DFT results

At the r2SCAN+rVV10 level, monoclinic IrSbP (space group #14) shows a magnetic moment per atom of 0.00 μB per atom.

At the r2SCAN+rVV10 level, trigonal SrTi4Zn (space group #164) shows a rigidity modulus of 24 GPa and a modulus of elasticity in tension of 60 GPa.

According to r2SCAN+rVV10, tetragonal Ca4Mg5Rh2O4 (space group #139) has a density ρ of 3.92 g/cm^3, an energy above the convex hull of competing phases of 109 meV atom⁻¹, an atomization energy per atom of 4.54 eV atom⁻¹ and a density of states at the Fermi level of 0.19 per eV per atom.

At the r2SCAN level, orthorhombic TmRhGe(301) surface (space group #62) shows an E_vac − EF of 3.95 eV.

According to r2SCAN, tetragonal Ni14CuZn5N4 (space group #83) has a rigidity modulus of 65 GPa and a modulus of elasticity in tension of 176 GPa.

At the HSE06 level, Ag2BeSiSe2S2 (space group C2) shows a calculated smallest valence-to-conduction band separation at the same k-point of 2.99 eV.

At the r2SCAN level, AgMg2InS4 (space group Cm) shows a compression modulus of 56 GPa.

At the r2SCAN level, tetragonal TiTa4Si2Sb (space group #140) shows a ΔHf of -0.54 eV atom⁻¹.